Calculated properties

TASK on r2SCAN+rVV10 geometries gives the TiN/AlN/TiN stack in short circuit ((0001)-oriented wurtzite film, Ti-terminated (111) electrodes) (8 cation planes thick, rock-salt TiN strained to fit the film, abrupt single-domain model) (remark: the same calculation in r2SCAN+rVV10 missed its lab check; sensitive to spin; includes any change in the interface's bonding) a change in electron Schottky barrier height on polarization reversal (P away from minus toward the electrode) of -0.53 eV.
PBEsol with a finer k-mesh on r2SCAN+rVV10 geometries predicts that a shorted capacitor of polar (Pca21) Hf0.5Zr0.5O2 (001) between RhAl(110) electrodes (8 cation planes thick, ordered alloy, CsCl-type RhAl strained to fit the film, abrupt single-domain model, polarization counted from cubic fluorite) (remark: the same calculation in r2SCAN+rVV10 missed its lab check; includes any change in the interface's bonding) has a change in electron Schottky barrier height on polarization reversal (P away from minus toward the electrode) of -0.32 eV.
RPBE on r2SCAN+rVV10 geometries predicts that a shorted capacitor of tetragonal (P4mm) BaTiO3 (001) between MoO2-ended SrMoO3(001) electrodes (17 cation planes thick, ending in BaO, cubic perovskite SrMoO3 strained to fit the film, abrupt single-domain model) (remark: the same calculation in r2SCAN+rVV10 missed its lab check; carriers spilled into the film in r2SCAN+rVV10, so barriers and fields reflect a pinned band edge, not the interface; includes any change in the interface's bonding) has a change in electron Schottky barrier height on polarization reversal (P away from minus toward the electrode) of 0.52 eV.
TASK on r2SCAN+rVV10 geometries predicts that a ferroelectric Pca2_1 Hf0.5Zr0.5O2(001) film sandwiched between Mo(110) electrodes under short-circuit conditions (8 cation planes thick, ordered alloy, at +1% biaxial strain, bcc Mo strained to fit the film, abrupt single-domain model, polarization counted from cubic fluorite) (remark: the same calculation in r2SCAN+rVV10 missed its lab check; includes any change in the interface's bonding) has a change in electron Schottky barrier height on polarization reversal (P away from minus toward the electrode) of 0.42 eV.